DFT results

- palladium diarsenide (111)/rhombohedral alumina(0001) stack: r²SCAN+rVV10 (remark: this method failed a lab check: work of separation) work of interfacial separation 0.887 J/m2
- CuAu(101) coating on lead fluoride (111): r²SCAN+rVV10 with HSE06 band edges Schottky barrier height for electrons 2.51 eV
- bismuth metasilicate (100)/tetragonal zirconia(100) stack: r²SCAN+rVV10 work of interfacial separation 1.81 J/m2, minimum interfacial distance 2.09 Å, dipole potential step across the interface 1.90 eV
- P63/mmc Mo2GaC(0001) on Fm-3m TiN(100): r²SCAN+rVV10 work of interfacial separation 2.86 J/m2, minimum interfacial distance 2.26 Å, junction contact potential 1.95 eV
- monoclinic ordered BeSnSb0.5P1.5 [C2, No. 5]: r2SCAN magnetization M 0.00 μ_B/atom
- Mo2GaC(0001)/SrMg2Sb2(0001) stack: r²SCAN+rVV10 (remark: this method failed a lab check: work of separation) work of interfacial separation 2.29 J/m2
- P-3m1 CaCd2As2(0001) on F-43m AgI(111)B: r²SCAN+rVV10 with HSE06 band edges valence band offset (CaCd2As2 relative to AgI) 1.56 eV, conduction band offset (CaCd2As2 relative to AgI) 0.185 eV
- zinc selenide (110)/silver metagermanate (001) stack: r²SCAN+rVV10 work of interfacial separation 1.16 J/m2, minimum interfacial distance 1.90 Å, dipole potential step across the interface -0.358 eV
- tetradymite-type Sb2Te2Se: r²SCAN+D4 magnetization M 0.00 μ_B/atom
- diiridium phosphide (100)/CaGa2As2(10-14) stack: r²SCAN+rVV10 (remark: this method failed a lab check: work of separation) work of interfacial separation 2.88 J/m2
- monolayer cadmium chloride stacked on monolayer molybdenum trioxide: r²SCAN+rVV10 with HSE06 band edges (remark: this method failed a lab check: barrier for holes) valence band offset (MoO3 relative to CdCl2) -0.666 eV
- R-3m NaN3(01-12) on R-3m B6O(01-12): r²SCAN+rVV10 work of interfacial separation 1.71 J/m2, minimum interfacial distance 1.50 Å, dipole potential step across the interface -2.11 eV